First-principles data

According to PBE, Dy2Fe3Pd9P7 (Pm) has an atomic volume of 15.2 Å³/atom.